Q: What does PET-OMAD-S (machine-learned potential) give for WC-type niobium nitride?
A: The elastic tensor component C44 is 182.3 GPa.